{"formula": "amorphous gallium-zinc oxide (1:1 Ga:Zn)", "case": "O atom (bonded to 2 Ga and 2 Zn at 1.86 to 2.14 Å), defect-free, melt-quenched sample 4", "xc": "DFT (r2SCAN)", "remark": "such values missed their lab check; a learned potential made the glass", "quadrupole coupling C_Q of ¹⁷O [MHz]": -2.24, "field-gradient asymmetry η": 0.69}
{"formula": "amorphous Ga-Zn oxide (Ga:Zn = 5:1)", "case": "O atom (bonded to 3 Ga; 3.39 Å from the defect) at interstitial H (charge -1; as a hydroxyl; nearest metals Zn at 2.5 Å, Ga at 2.5 Å, Ga at 2.5 Å, Ga at 2.6 Å and Ga at 2.8 Å)", "xc": "LAK on r²SCAN geometries", "remark": "such values missed their lab check; a learned potential made the glass; metals trap two of the electrons; includes a lasting rearrangement of the glass", "quadrupole coupling C_Q of ¹⁷O [MHz]": 5.46}
{"formula": "amorphous InGaZnO4 (cooled at 3 K/ps)", "case": "O atom (bonded to 4 In; 3.57 Å from the defect) at an O vacancy holding two H (charge 0; as two H on metals; the missing O was bonded to 2 In and 2 Zn; nearest metals In at 2.0 Å, Zn at 2.0 Å, Zn at 2.2 Å, In at 2.7 Å and Ga at 3.3 Å)", "xc": "LAK on r²SCAN geometries", "remark": "such values missed their lab check; a learned potential made the glass", "quadrupole coupling C_Q of ¹⁷O [MHz]": 1.09}
{"formula": "amorphous Ga-Zn oxide (Ga:Zn = 1:2)", "case": "O atom (bonded to 1 Ga and 3 Zn; 2.55 Å from the defect) at an O vacancy holding one H (charge +1; as H on metal; the missing O was bonded to 2 Ga and 1 Zn; nearest metals Zn at 1.9 Å, Ga at 2.0 Å, Ga at 2.4 Å, Zn at 3.2 Å and Ga at 3.3 Å)", "xc": "DFT (r2SCAN)", "remark": "such values missed their lab check; a learned potential made the glass", "quadrupole coupling C_Q of ¹⁷O [MHz]": 3.42, "field-gradient asymmetry η": 0.82}
{"formula": "amorphous In-Ga-Zn oxide (In:Ga:Zn = 3:1:1)", "case": "O atom (bonded to 2 In and 2 Zn at 1.88 to 2.22 Å), defect-free, quenched sample 7", "xc": "HSE06 on r²SCAN geometries", "remark": "such values missed their lab check; a learned potential made the glass; the sign means little, as η is near 1", "quadrupole coupling C_Q of ¹⁷O [MHz]": -3.05}
{"formula": "amorphous indium-gallium oxide (1:2 In:Ga)", "case": "O atom (bonded to 4 Ga at 1.97 to 2.06 Å), defect-free, melt-quenched sample 5", "xc": "DFT (r2SCAN)", "remark": "such values missed their lab check; a learned potential made the glass", "quadrupole coupling C_Q of ¹⁷O [MHz]": 2.21, "field-gradient asymmetry η": 0.74}
{"formula": "amorphous indium-zinc oxide (1:2 In:Zn)", "case": "O atom (bonded to 2 In and 2 Zn; 3.34 Å from the defect) at an O vacancy (charge +2; the missing O was bonded to 2 In and 2 Zn; nearest metals Zn at 1.7 Å, In at 2.2 Å, In at 2.3 Å, Zn at 2.9 Å and Zn at 3.2 Å)", "xc": "HSE06 on r²SCAN geometries", "remark": "such values missed their lab check; a learned potential made the glass", "quadrupole coupling C_Q of ¹⁷O [MHz]": -1.75}
{"formula": "In-Ga-Zn oxide (amorphous, 2:3:1 metal atomic ratio)", "case": "O atom (bonded to 3 Ga at 1.82 to 2.02 Å), defect-free, melt-quenched sample 4", "xc": "DFT (r2SCAN)", "remark": "such values missed their lab check; a learned potential made the glass", "quadrupole coupling C_Q of ¹⁷O [MHz]": 3.86, "field-gradient asymmetry η": 0.69}
{"formula": "amorphous In-Ga-Zn oxide (In:Ga:Zn = 1:3:6)", "case": "O atom (bonded to 1 Ga and 2 Zn; 3.84 Å from the defect) at interstitial H (charge +1; as a hydroxyl; nearest metals Zn at 2.3 Å, Zn at 2.4 Å, Zn at 2.5 Å, Ga at 2.8 Å and Zn at 2.8 Å)", "xc": "HSE06 on r²SCAN geometries", "remark": "such values missed their lab check; a learned potential made the glass", "quadrupole coupling C_Q of ¹⁷O [MHz]": -4.67}
{"formula": "amorphous indium-zinc oxide (1:1 In:Zn)", "case": "O atom (bonded to 1 In and 3 Zn at 1.95 to 2.14 Å), defect-free, melt-quenched sample 7", "xc": "HSE06 on r²SCAN geometries", "remark": "such values missed their lab check; a learned potential made the glass", "quadrupole coupling C_Q of ¹⁷O [MHz]": -3.16}
{"formula": "amorphous indium-gallium oxide (2:1 In:Ga)", "case": "O atom (bonded to 2 In and 2 Ga; 3.64 Å from the defect) at an O vacancy (charge 0; the missing O was bonded to 1 In and 2 Ga; nearest metals In at 1.8 Å, Ga at 1.8 Å, Ga at 2.7 Å, Ga at 3.0 Å and In at 3.6 Å)", "xc": "HSE06 on r²SCAN geometries", "remark": "such values missed their lab check; a learned potential made the glass; the structure isn't a minimum in HSE06; it may ionize in a larger cell", "quadrupole coupling C_Q of ¹⁷O [MHz]": 1.56}
{"formula": "In-Ga-Zn oxide (amorphous, 3:2:1 metal atomic ratio)", "case": "O atom (bonded to 3 In and 1 Zn at 1.97 to 2.39 Å), defect-free, melt-quenched sample 8", "xc": "DFT (r2SCAN)", "remark": "such values missed their lab check; a learned potential made the glass; the sign means little, as η is near 1", "quadrupole coupling C_Q of ¹⁷O [MHz]": -2.02, "field-gradient asymmetry η": 0.90}